Calculated properties

- dipalladium silicide (space group P-62m), Cd_{Si}, lowest-energy inequivalent site, rich limits bounded by the elemental phases or spontaneous vacancy formation, competing compounds not considered: optB86b-vdW on r2SCAN geometries (remark: not checked against measurements) defect formation energy of dissolved Cd, Pd-rich chemical potentials, bulk Cd reference -0.90 eV, defect formation energy of dissolved Cd, Si-rich chemical potentials, bulk Cd reference 1.12 eV
- tungsten hemicarbide (space group P-31m), Be_{W}, Δμi ≤ 0 and vacancy E_f ≥ 0 as the only bounds on the rich limits, no limits from other compounds: RPBE on r2SCAN geometries (remark: not checked against measurements) defect formation energy of dissolved Be, W-rich chemical potentials, bulk Be reference 0.70 eV, defect formation energy of dissolved Be, C-rich chemical potentials, bulk Be reference 0.64 eV
- glassy As₂Se₃, one He atom, lowest-energy site in one cell, centered 3.27 Å from the nearest atom of the pristine glass, shortest contact He–Se 3.38 Å: PBE0-D3(BJ) on r2SCAN+rVV10 geometries (remark: not checked against measurements; a learned potential made the glass) binding energy of the dissolved species in the host (free gas as zero, negative if bound) -0.03 eV
- tungsten monocarbide (space group P-6m2), Pd_{W}: RPBE on r2SCAN geometries (remark: not checked against measurements) dissolution energy of Pd with elemental bulk Pd and W as reference states 3.56 eV
- Ru₂Al₃ (space group I4/mmm), Zn_{Al}, lowest-energy inequivalent site, rich limits bounded by the elemental phases or spontaneous vacancy formation, competing compounds not considered: r2SCAN (remark: not checked against measurements) defect formation energy of dissolved Zn, Ru-rich chemical potentials, bulk Zn reference 0.01 eV, defect formation energy of dissolved Zn, Al-rich chemical potentials, bulk Zn reference 1.28 eV
- OsAl (space group Pm-3m), Ru on Al's site: PBEsol on r2SCAN geometries (remark: not checked against measurements) dissolution energy of Ru with elemental bulk Ru and Al as reference states 2.02 eV
- Ti₂AlC (space group P6₃/mmc), W_{Ti}: RPBE on r2SCAN geometries (remark: not checked against measurements) dissolution energy of W with elemental bulk W and Ti as reference states 0.65 eV
- molybdenum hemicarbide (space group Pbcn), Ga_{C}: r2SCAN (remark: not checked against measurements) heat of solution of gallium (references: bulk Ga, diamond-phase carbon) 4.50 eV
- tantalum heminitride (space group P-31m), Ga_{Ta}: RPBE on r2SCAN geometries (remark: not checked against measurements) dissolution energy of Ga with elemental bulk Ga and Ta as reference states 2.33 eV
- ScAl (space group Pm-3m), Ag_{Sc}: PBEsol on r2SCAN geometries (remark: not checked against measurements) dissolution energy of Ag with elemental bulk Ag and Sc as reference states 0.82 eV
- amorphous SiOₓ (x = 1.75) containing one interstitial Mo atom, charge state q = 0, lowest-energy site per supercell, averaged over supercells: r2SCAN+rVV10 on r2SCAN geometries (remark: not checked against measurements; the glass is a bond-switching model) solution energy with bulk molybdenum as the reference state 4.46 eV, incorporation energy relative to an isolated Mo atom -1.53 eV
- titanium diboride (space group P6/mmm), C bound to the B vacancy, C with 3 neighboring B, incl. vacancy formation, μ_C from CH₄ with H₂ released, μ_B from pure B: r2SCAN (remark: not checked against measurements) heat of solution without zero-point correction 2.85 eV, solution energy E_sol including zero-point energy 2.29 eV
- ZrC (space group Fm-3m), Au on C's site: r2SCAN (remark: not checked against measurements) heat of solution of gold (references: bulk Au, diamond-phase carbon) 3.69 eV
- Ta2C (space group P-3m1), Pd on C's site, rich limits set by the pure elements or spontaneous vacancies, ignoring other compounds: r2SCAN (remark: not checked against measurements) defect formation energy of dissolved Pd, Ta-rich chemical potentials, bulk Pd reference 4.94 eV, defect formation energy of dissolved Pd, C-rich chemical potentials, bulk Pd reference 7.13 eV
- RuTi (space group Pm-3m), N bound to the Ru vacancy, relative to the vacancy-free host, N adjacent to 1 Ru and 4 Ti, NH₃ as N source and H₂ as by-product, pure Ru as reservoir for the removed Ru: PBEsol on rescaled r2SCAN geometries (remark: not checked against measurements) heat of solution without zero-point correction 1.84 eV, impurity solution energy after r2SCAN zero-point correction 1.43 eV
- nickel disilicide (space group Fm-3m), Ag_{Ni}: RPBE on r2SCAN geometries (remark: not checked against measurements) dissolution energy of Ag with elemental bulk Ag and Ni as reference states 3.37 eV
- Ni₂Al₃ (space group P-3m1), Cu_{Al}, most stable of the symmetry-inequivalent sites: PBEsol on r2SCAN geometries (remark: not checked against measurements) dissolution energy of Cu with elemental bulk Cu and Al as reference states 1.30 eV
- tantalum disilicide (space group P6₂22), Re_{Ta}: r2SCAN (remark: not checked against measurements) dissolution energy of Re with elemental bulk Re and Ta as reference states 0.82 eV
- Mo₃Al (space group Pm-3n), Au_{Al}: RPBE on r2SCAN geometries (remark: not checked against measurements) dissolution energy of Au with elemental bulk Au and Al as reference states 1.63 eV
- interstitial Ge in amorphous Zr₂Al₂O₇, total charge +4, EF halfway between the band edges, sample mean over cells with the metal at each cell's lowest-energy site: r2SCAN+rVV10 on r2SCAN geometries (remark: not checked against measurements; a learned potential made the glass) solution energy with bulk germanium as the reference state 1.21 eV, incorporation energy relative to an isolated Ge atom -2.85 eV
- niobium diboride (space group P6/mmm), Clᵢ, lowest-energy site, Cl referenced to gas-phase Cl₂: RPBE on rescaled r2SCAN geometries (remark: not checked against measurements; the real crystal is probably full of vacancies, unlike this ideal one; the small cell strains the interstitial, raising its energy) heat of solution without zero-point correction 11.26 eV, impurity solution energy after r2SCAN zero-point correction 11.33 eV
- interstitial Ir in a-C:H (36 at.% H), total charge +1, EF halfway between the band edges, sample mean over cells with the metal at each cell's lowest-energy site: r2SCAN (remark: not checked against measurements; the glass is a bond-switching model; charge or spin leaves the guest in some cells) solution energy with bulk iridium as the reference state 3.20 eV, incorporation energy relative to an isolated Ir atom -3.90 eV
- platinum dialuminide (space group Fm-3m), Ge_{Pt}, Δμi ≤ 0 and vacancy E_f ≥ 0 as the only bounds on the rich limits, no limits from other compounds: optB86b-vdW on r2SCAN geometries (remark: not checked against measurements) defect formation energy of dissolved Ge, Pt-rich chemical potentials, bulk Ge reference 1.93 eV, defect formation energy of dissolved Ge, Al-rich chemical potentials, bulk Ge reference -0.72 eV
- TiSi2 (space group Fddd), Be on Si's site, rich limits set by the pure elements or spontaneous vacancies, ignoring other compounds: PBEsol on r2SCAN geometries (remark: not checked against measurements) defect formation energy of dissolved Be, Ti-rich chemical potentials, bulk Be reference 0.34 eV, defect formation energy of dissolved Be, Si-rich chemical potentials, bulk Be reference 1.34 eV
- titanium trialuminide (space group I4/mmm), Re_{Ti}, Δμi ≤ 0 and vacancy E_f ≥ 0 as the only bounds on the rich limits, no limits from other compounds: PBEsol on r2SCAN geometries (remark: not checked against measurements) defect formation energy of dissolved Re, Ti-rich chemical potentials, bulk Re reference 0.60 eV, defect formation energy of dissolved Re, Al-rich chemical potentials, bulk Re reference -1.01 eV
- interstitial Hf in amorphous Ti₃₈B₂₅N₃₇, starting positions at the largest voids, after relaxation, mean over sites: RPBE on r2SCAN geometries (remark: not checked against measurements; a learned potential made the glass) solution energy with bulk hafnium as the reference state -1.06 eV
- iridium monosilicide (space group Pnma), Zr_{Si}: r2SCAN (remark: not checked against measurements) dissolution energy of Zr with elemental bulk Zr and Si as reference states 0.81 eV
- niobium(III) nitride (space group P-6m2), Ca_{Nb}: optB86b-vdW on r2SCAN geometries (remark: not checked against measurements; a structure wasn't relaxed in its final electronic state) dissolution energy of Ca with elemental bulk Ca and Nb as reference states 2.35 eV
- zirconium disilicide (space group Cmcm), C bound to the Zr vacancy, 3 Si and 1 Zr around C, counting the energy to form the vacancy, diamond as the C source, removed Zr placed in a pure Zr reservoir: PBEsol on rescaled r2SCAN geometries (remark: not checked against measurements) heat of solution without zero-point correction 5.37 eV
- glassy Al₂O₃, one triplet O2 molecule, lowest-energy site in one cell, centered 2.31 Å from the nearest atom of the pristine glass, shortest contact O–Al 2.39 Å: r2SCAN+rVV10 (remark: not checked against measurements; a learned potential made the glass; the search can miss sites where the gas takes an electron or reacts) binding energy of the dissolved species in the host (free gas as zero, negative if bound) 0.43 eV, ZPE correction to the solution energy 0.05 eV
- glassy La₂Hf₂O₇, one H2O molecule, lowest-energy site in one cell, centered 2.28 Å from the nearest atom of the pristine glass, shortest contact H–O 1.76 Å: r2SCAN+rVV10 (remark: not checked against measurements; a learned potential made the glass; bonds of the glass change; for the intact gas, which may also react with the glass; the energy may include a settling of the glass; a lower site may be missing) binding energy of the dissolved species in the host (free gas as zero, negative if bound) -1.02 eV, ZPE correction to the solution energy 0.12 eV
- vanadium aluminium carbide (space group P6₃/mmc), Cl bound to the V vacancy, Cl coordinated by 3 V, one Al displaced from its lattice site onto the V sublattice, vacancy formation energy included, referenced to Cl₂ gas and elemental V: RPBE on rescaled r2SCAN geometries (remark: not checked against measurements) heat of solution without zero-point correction 3.49 eV, impurity solution energy after r2SCAN zero-point correction 3.52 eV